Calculated properties

BEEF-vdW gives ScTaCoSi2 (C2/m) (at 8 GPa) a density of states within about 0.2 eV of the Fermi level of 0.655 states/eV per atom.

r²SCAN gives Cu1 Hg2 Sc1 Se4 (Cm) an energy of formation of -0.67 eV per atom.

rSCAN predicts that Ta3NbMo2 (I4/mmm) (I4/mmm order with 67% unlike pairs) (remark: doubtful: it includes the strain energy of another functional's geometry) has an energy of formation of -0.12 eV per atom.

rMS-RPBEl gives MnIr2Al3 (P4/mmm) (-3.6% biaxial strain in the (110) plane) a net moment of 0.26 μB per atom.

EAM (force field) predicts that Al$_{2}$CuNiCo (P3m1, trigonal) (at 6 GPa) has a volume of 14.1 Å³ per atom.

LDA predicts that Pd6NiBi (P4/mmm) (+1% uniaxial strain along [001]) has a calculated band gap of 0.00 eV.

r²SCAN gives Ga$_{2}$CoSSe$_{3}$ (P1, triclinic) (remark: not the ground state) a hole mass (harmonic mean over directions) of 0.385 m_e and a largest spin moment on one atom of 2.407 μB.

vdW-DF2 predicts that MoNiCl$_{6}$ (R-3, rhombohedral) has an energy of formation of -1.08 eV per atom.